LAK with a full core hole on r2SCAN geometries gives an O atom (of a hydroxyl; neighbours Ga at 2.05 Å (which has 5 O), In at 2.20 Å (6 O), In at 2.47 Å (5 O); H at 1.000 Å; 1.0 Å from the defect) at interstitial H (charge +1; as a hydroxyl; nearest metals Ga at 2.4 Å, In at 2.6 Å, In at 2.7 Å, In at 2.9 Å and In at 3.1 Å) in amorphous In-Ga oxide (In:Ga = 3:1) (1 eV broadening, energy scale calibrated to ZnO's measured peak) (remark: such values missed their lab check; a learned potential made the glass) a leading-edge position of the O K-edge XAS at σ_abs = 0.25 Mb of 533.35 eV, an O K-edge XAS centroid (528–548 eV) of 539.34 eV, a 1st peak energy in O K-XANES (of 3 peaks) of 535.5 eV, an energy of the 2nd of 3 maxima in the oxygen K-edge X-ray absorption spectrum of 538.9 eV and an O K-edge XANES peak position (peak 3 of 3) of 544.1 eV.
r2SCAN with half a core hole gives an O atom (neighbours In at 2.06 Å (which has 6 O), In at 2.12 Å (5 O), In at 2.13 Å (6 O), In at 2.18 Å (6 O)) in amorphous InGaZnO_x (In/Ga/Zn molar ratio 3/2/1) (quenched, defect-free, sample ID 1, 1 eV broadening applied, energy calibrant: measured ZnO peak) (remark: such values missed their lab check; a learned potential made the glass) a leading-edge position of the O K-edge XAS at σ_abs = 0.25 Mb of 531.64 eV, an O K-edge XAS centroid (528–548 eV) of 539.01 eV, a 1st peak energy in O K-XANES (of 3 peaks) of 533.6 eV, an energy of the 2nd of 3 maxima in the oxygen K-edge X-ray absorption spectrum of 537.3 eV and an O K-edge XANES peak position (peak 3 of 3) of 540.1 eV.
r2SCAN with a full core hole gives an O atom (neighbours Zn at 2.05 Å (which has 4 O), In at 2.09 Å (6 O), In at 2.09 Å (6 O), In at 2.19 Å (6 O)) in amorphous ternary oxide containing indium and zinc in a mole ratio of 5 to 1 (quenched, defect-free, sample ID 2, 1 eV broadening applied, energy calibrant: measured ZnO peak) (remark: such values missed their lab check; a learned potential made the glass) a leading-edge position of the O K-edge XAS at σ_abs = 0.25 Mb of 531.70 eV, an O K-edge XAS centroid (528–548 eV) of 538.81 eV, a 1st peak energy in O K-XANES (of 3 peaks) of 533.0 eV, an energy of the 2nd of 3 maxima in the oxygen K-edge X-ray absorption spectrum of 536.6 eV and an O K-edge XANES peak position (peak 3 of 3) of 541.0 eV.
LAK with a full core hole on r2SCAN geometries gives the O atom (of those within 4 Å) whose 1s level changes most at an O vacancy (charge +2) in amorphous InGaZnO4 cooled from the melt at 3 K/ps (remark: such values missed their lab check; a learned potential made the glass; some sites aren't minima in HSE06; some sites include a lasting rearrangement of the glass) a 38-site average of the O K-shell photoabsorption threshold Eth (0.25 Mb crossing, 1 eV smearing, calibrated to the experimental ZnO peak position) of 531.66 eV, a lower end of the range of oxygen K-edge onsets across 38 sites (defined at 0.25 Mb, 1 eV spectral broadening, energy axis calibrated with the measured ZnO peak) of 529.90 eV, an onset energy E_onset of the O K absorption edge at 0.25 Mb (largest of 38 site values, 1 eV broadening, calibrated against the measured ZnO peak) of 532.57 eV, a variability (1 SD) of the O K-edge absorption threshold across 38 sites of 0.60 eV, a mean O K-edge onset energy of the 4 sites coordinated by 2 In and 2 Ga (at a cross section of 0.25 Mb, 1 eV broadening, aligned to the experimental ZnO peak) of 532.23 eV and an onset energy E_onset of the O K absorption edge at 0.25 Mb (average of the 5 sites with a first coordination shell of 2 In, 1 Ga and 1 Zn, 1 eV broadening, calibrated against the measured ZnO peak) of 531.88 eV.
r2SCAN with half a core hole gives an O atom (neighbours In at 2.00 Å (which has 5 O), In at 2.07 Å (5 O), In at 2.12 Å (5 O)) in amorphous form of In2O3 (quenched, defect-free, sample ID 5, 1 eV broadening applied, energy calibrant: measured ZnO peak) (remark: such values missed their lab check; a learned potential made the glass) a leading-edge position of the O K-edge XAS at σ_abs = 0.25 Mb of 531.19 eV, an O K-edge XAS centroid (528–548 eV) of 538.51 eV, a 1st peak energy in O K-XANES (of 4 peaks) of 533.7 eV, an energy of the 2nd of 4 maxima in the oxygen K-edge X-ray absorption spectrum of 536.8 eV, an O K-edge XANES peak position (peak 3 of 4) of 540.3 eV and a location of the 4th of 4 maxima in the O K-edge absorption cross-section of 544.9 eV.
LAK with a full core hole on r2SCAN geometries gives an O atom (neighbours Ga at 1.88 Å (which has 5 O), Ga at 1.90 Å (4 O), Ga at 1.92 Å (4 O)) in amorphous ternary oxide containing indium and gallium in a mole ratio of 1 to 2 (quenched, defect-free, sample ID 4, 1 eV broadening applied, energy calibrant: measured ZnO peak) (remark: such values missed their lab check; a learned potential made the glass) a leading-edge position of the O K-edge XAS at σ_abs = 0.25 Mb of 532.62 eV, an O K-edge XAS centroid (528–548 eV) of 538.52 eV, a 1st peak energy in O K-XANES (of 3 peaks) of 535.0 eV, an energy of the 2nd of 3 maxima in the oxygen K-edge X-ray absorption spectrum of 539.8 eV and an O K-edge XANES peak position (peak 3 of 3) of 544.5 eV.
LAK with a full core hole on r2SCAN geometries predicts that an O atom (of a hydroxyl; neighbours Zn at 2.00 Å (which has 4 O), In at 2.21 Å (5 O), In at 2.27 Å (6 O); H at 0.971 Å; 0.97 Å from the defect) at interstitial H (charge +1; as a hydroxyl; nearest metals Zn at 2.2 Å, Ga at 2.5 Å, In at 2.6 Å, In at 2.9 Å and In at 2.9 Å) in amorphous InGaZnO_x (In/Ga/Zn molar ratio 3/1/2) (convolved with a 1 eV broadening function, energies calibrated on the observed peak of ZnO) (remark: such values missed their lab check; a learned potential made the glass) has a leading-edge position of the O K-edge XAS at σ_abs = 0.25 Mb of 533.67 eV, an O K-edge XAS centroid (528–548 eV) of 539.35 eV, a 1st peak energy in O K-XANES (of 2 peaks) of 536.2 eV and an energy of the 2nd of 2 maxima in the oxygen K-edge X-ray absorption spectrum of 540.4 eV.
r2SCAN with a full core hole predicts that an O atom (neighbours Ga at 1.81 Å (which has 4 O), Zn at 1.89 Å (4 O), Zn at 1.94 Å (4 O)) in amorphous InGaZnO_x (In/Ga/Zn molar ratio 5/1/6) (quenched, defect-free, sample ID 6, 1 eV broadening applied, energy calibrant: measured ZnO peak) (remark: such values missed their lab check; a learned potential made the glass) has a leading-edge position of the O K-edge XAS at σ_abs = 0.25 Mb of 532.07 eV, an O K-edge XAS centroid (528–548 eV) of 538.80 eV, a 1st peak energy in O K-XANES (of 3 peaks) of 535.7 eV, an energy of the 2nd of 3 maxima in the oxygen K-edge X-ray absorption spectrum of 538.0 eV and an O K-edge XANES peak position (peak 3 of 3) of 546.3 eV.
LAK with a full core hole on r2SCAN geometries gives an O atom (neighbours Zn at 1.83 Å (which has 4 O), Zn at 1.87 Å (4 O), In at 2.08 Å (5 O)) in amorphous In-Ga-Zn oxide (In:Ga:Zn = 2:1:3) (defect-free, quenched sample 7, 1 eV broadening, energy scale calibrated to ZnO's measured peak) (remark: such values missed their lab check; a learned potential made the glass) a leading-edge position of the O K-edge XAS at σ_abs = 0.25 Mb of 531.64 eV, an O K-edge XAS centroid (528–548 eV) of 538.70 eV, a 1st peak energy in O K-XANES (of 4 peaks) of 533.9 eV, an energy of the 2nd of 4 maxima in the oxygen K-edge X-ray absorption spectrum of 537.1 eV, an O K-edge XANES peak position (peak 3 of 4) of 540.2 eV and a location of the 4th of 4 maxima in the O K-edge absorption cross-section of 544.0 eV.
LAK with a full core hole on r2SCAN geometries gives an O atom (neighbours Ga at 1.80 Å (which has 4 O), In at 2.07 Å (6 O), Zn at 2.09 Å (5 O)) in amorphous InGaZnO_x (In/Ga/Zn molar ratio 1/4/1) (quenched, defect-free, sample ID 7, 1 eV broadening applied, energy calibrant: measured ZnO peak) (remark: such values missed their lab check; a learned potential made the glass) a leading-edge position of the O K-edge XAS at σ_abs = 0.25 Mb of 531.71 eV, an O K-edge XAS centroid (528–548 eV) of 538.66 eV, a 1st peak energy in O K-XANES (of 4 peaks) of 533.4 eV, an energy of the 2nd of 4 maxima in the oxygen K-edge X-ray absorption spectrum of 535.9 eV, an O K-edge XANES peak position (peak 3 of 4) of 539.7 eV and a location of the 4th of 4 maxima in the O K-edge absorption cross-section of 545.0 eV.
LAK with a full core hole on r2SCAN geometries gives an O atom (neighbours In at 2.06 Å (which has 5 O), In at 2.10 Å (5 O), In at 2.17 Å (5 O); 2.54 Å from the defect) at an O vacancy (charge 0; the missing O was bonded to 3 In and 1 Ga; nearest metals Ga at 1.5 Å, In at 2.2 Å, In at 2.2 Å, In at 2.8 Å and In at 3.6 Å) in amorphous In-Ga-Zn oxide (In:Ga:Zn = 10:1:1) (1 eV broadening, energy scale calibrated to ZnO's measured peak) (remark: such values missed their lab check; a learned potential made the glass; the structure isn't a minimum in HSE06; includes a lasting rearrangement of the glass) a leading-edge position of the O K-edge XAS at σ_abs = 0.25 Mb of 530.57 eV, an O K-edge XAS centroid (528–548 eV) of 537.96 eV, a 1st peak energy in O K-XANES (of 4 peaks) of 532.2 eV, an energy of the 2nd of 4 maxima in the oxygen K-edge X-ray absorption spectrum of 535.8 eV, an O K-edge XANES peak position (peak 3 of 4) of 539.9 eV and a location of the 4th of 4 maxima in the O K-edge absorption cross-section of 543.7 eV.
r2SCAN with half a core hole gives the mean spectrum of 8 random O atoms in amorphous ternary oxide containing indium and zinc in a mole ratio of 1 to 2 (quenched, defect-free, sample ID 4, 1 eV broadening applied, energy calibrant: measured ZnO peak) (remark: such values missed their lab check; a learned potential made the glass) a leading-edge position of the O K-edge XAS at σ_abs = 0.25 Mb of 531.44 eV, an O K-edge XAS centroid (528–548 eV) of 538.46 eV and an O K-edge absorption peak energy (single peak) of 533.8 eV.
LAK with a full core hole on r2SCAN geometries predicts that an O atom (neighbours Ga at 1.86 Å (which has 4 O), Ga at 1.89 Å (4 O), Zn at 1.97 Å (4 O)) in amorphous ternary oxide containing gallium and zinc in a mole ratio of 1 to 1 (quenched, defect-free, sample ID 8, 1 eV broadening applied, energy calibrant: measured ZnO peak) (remark: such values missed their lab check; a learned potential made the glass) has a leading-edge position of the O K-edge XAS at σ_abs = 0.25 Mb of 532.58 eV, an O K-edge XAS centroid (528–548 eV) of 538.39 eV, a 1st peak energy in O K-XANES (of 4 peaks) of 534.0 eV, an energy of the 2nd of 4 maxima in the oxygen K-edge X-ray absorption spectrum of 536.2 eV, an O K-edge XANES peak position (peak 3 of 4) of 542.8 eV and a location of the 4th of 4 maxima in the O K-edge absorption cross-section of 546.3 eV.
LAK with a full core hole on r2SCAN geometries gives an O atom (neighbours Ga at 1.88 Å (which has 4 O), In at 2.06 Å (5 O), In at 2.30 Å (6 O); 2.24 Å from the defect) at an O vacancy (charge +2; the missing O was bonded to 2 In and 1 Ga; nearest metals Ga at 2.0 Å, In at 2.2 Å, In at 2.5 Å, Ga at 3.3 Å and Zn at 3.6 Å) in amorphous InGaZnO_x (In/Ga/Zn molar ratio 2/1/2) (convolved with a 1 eV broadening function, energies calibrated on the observed peak of ZnO) (remark: such values missed their lab check; a learned potential made the glass; includes a lasting rearrangement of the glass) a leading-edge position of the O K-edge XAS at σ_abs = 0.25 Mb of 530.80 eV, an O K-edge XAS centroid (528–548 eV) of 538.40 eV, a 1st peak energy in O K-XANES (of 4 peaks) of 534.7 eV, an energy of the 2nd of 4 maxima in the oxygen K-edge X-ray absorption spectrum of 537.7 eV, an O K-edge XANES peak position (peak 3 of 4) of 541.3 eV and a location of the 4th of 4 maxima in the O K-edge absorption cross-section of 547.0 eV.
r2SCAN with half a core hole gives the mean spectrum of 8 random O atoms in amorphous ternary oxide containing gallium and zinc in a mole ratio of 2 to 1 (quenched, defect-free, sample ID 7, 1 eV broadening applied, energy calibrant: measured ZnO peak) (remark: such values missed their lab check; a learned potential made the glass) a leading-edge position of the O K-edge XAS at σ_abs = 0.25 Mb of 532.75 eV, an O K-edge XAS centroid (528–548 eV) of 539.31 eV and an O K-edge absorption peak energy (single peak) of 537.4 eV.
LAK with a full core hole on r2SCAN geometries gives an O atom (neighbours Ga at 1.80 Å (which has 4 O), In at 2.05 Å (5 O), In at 2.21 Å (6 O)) in amorphous ternary oxide containing indium and gallium in a mole ratio of 1 to 1 (quenched, defect-free, sample ID 8, 1 eV broadening applied, energy calibrant: measured ZnO peak) (remark: such values missed their lab check; a learned potential made the glass) a leading-edge position of the O K-edge XAS at σ_abs = 0.25 Mb of 532.00 eV, an O K-edge XAS centroid (528–548 eV) of 538.71 eV, a 1st peak energy in O K-XANES (of 3 peaks) of 533.9 eV, an energy of the 2nd of 3 maxima in the oxygen K-edge X-ray absorption spectrum of 537.8 eV and an O K-edge XANES peak position (peak 3 of 3) of 540.1 eV.
LAK with a full core hole on r2SCAN geometries predicts that an O atom (neighbours Ga at 1.92 Å (which has 5 O), Ga at 1.94 Å (5 O), Zn at 2.03 Å (4 O), In at 2.43 Å (6 O)) in amorphous InGaZnO_x (In/Ga/Zn molar ratio 2/3/1) (quenched, defect-free, sample ID 1, 1 eV broadening applied, energy calibrant: measured ZnO peak) (remark: such values missed their lab check; a learned potential made the glass) has a leading-edge position of the O K-edge XAS at σ_abs = 0.25 Mb of 532.30 eV, an O K-edge XAS centroid (528–548 eV) of 538.76 eV, a 1st peak energy in O K-XANES (of 4 peaks) of 534.2 eV, an energy of the 2nd of 4 maxima in the oxygen K-edge X-ray absorption spectrum of 538.4 eV, an O K-edge XANES peak position (peak 3 of 4) of 541.4 eV and a location of the 4th of 4 maxima in the O K-edge absorption cross-section of 544.6 eV.
r2SCAN with half a core hole gives an O atom (neighbours Zn at 1.91 Å (which has 4 O), Zn at 1.93 Å (4 O), In at 2.06 Å (5 O)) in amorphous InGaZnO_x (In/Ga/Zn molar ratio 1/1/2) (quenched, defect-free, sample ID 7, 1 eV broadening applied, energy calibrant: measured ZnO peak) (remark: such values missed their lab check; a learned potential made the glass) a leading-edge position of the O K-edge XAS at σ_abs = 0.25 Mb of 531.26 eV, an O K-edge XAS centroid (528–548 eV) of 538.78 eV, a 1st peak energy in O K-XANES (of 4 peaks) of 534.5 eV, an energy of the 2nd of 4 maxima in the oxygen K-edge X-ray absorption spectrum of 537.7 eV, an O K-edge XANES peak position (peak 3 of 4) of 541.1 eV and a location of the 4th of 4 maxima in the O K-edge absorption cross-section of 546.8 eV.
r2SCAN with a full core hole gives an O atom (neighbours Ga at 1.77 Å (which has 4 O), Ga at 1.82 Å (3 O); 2.96 Å from the defect) at an O vacancy (charge 0; the missing O was bonded to 3 Ga; nearest metals Ga at 1.5 Å, Ga at 1.5 Å, Ga at 3.4 Å, Ga at 3.7 Å and Ga at 3.7 Å) in amorphous ternary oxide containing indium and gallium in a mole ratio of 1 to 5 (convolved with a 1 eV broadening function, energies calibrated on the observed peak of ZnO) (remark: such values missed their lab check; a learned potential made the glass; includes a lasting rearrangement of the glass) a leading-edge position of the O K-edge XAS at σ_abs = 0.25 Mb of 531.16 eV, an O K-edge XAS centroid (528–548 eV) of 538.94 eV, a 1st peak energy in O K-XANES (of 5 peaks) of 532.7 eV, an energy of the 2nd of 5 maxima in the oxygen K-edge X-ray absorption spectrum of 534.9 eV, an O K-edge XANES peak position (peak 3 of 5) of 538.0 eV and a location of the 4th of 5 maxima in the O K-edge absorption cross-section of 541.4 eV.
LAK with a full core hole on r2SCAN geometries predicts that an O atom (neighbours Zn at 1.98 Å (which has 4 O), Zn at 2.02 Å (4 O), In at 2.17 Å (5 O), In at 2.37 Å (6 O)) in amorphous ternary oxide containing indium and zinc in a mole ratio of 1 to 3 (quenched, defect-free, sample ID 6, 1 eV broadening applied, energy calibrant: measured ZnO peak) (remark: such values missed their lab check; a learned potential made the glass) has a leading-edge position of the O K-edge XAS at σ_abs = 0.25 Mb of 531.43 eV, an O K-edge XAS centroid (528–548 eV) of 538.02 eV, a 1st peak energy in O K-XANES (of 3 peaks) of 533.6 eV, an energy of the 2nd of 3 maxima in the oxygen K-edge X-ray absorption spectrum of 536.9 eV and an O K-edge XANES peak position (peak 3 of 3) of 541.5 eV.
LAK with a full core hole on r2SCAN geometries predicts that an O atom (neighbours Zn at 1.91 Å (which has 4 O), Ga at 1.95 Å (5 O), Zn at 2.01 Å (4 O), Zn at 2.02 Å (5 O)) in amorphous ternary oxide containing gallium and zinc in a mole ratio of 1 to 2 (quenched, defect-free, sample ID 4, 1 eV broadening applied, energy calibrant: measured ZnO peak) (remark: such values missed their lab check; a learned potential made the glass) has a leading-edge position of the O K-edge XAS at σ_abs = 0.25 Mb of 532.57 eV, an O K-edge XAS centroid (528–548 eV) of 539.02 eV, a 1st peak energy in O K-XANES (of 4 peaks) of 534.4 eV, an energy of the 2nd of 4 maxima in the oxygen K-edge X-ray absorption spectrum of 538.2 eV, an O K-edge XANES peak position (peak 3 of 4) of 541.1 eV and a location of the 4th of 4 maxima in the O K-edge absorption cross-section of 544.4 eV.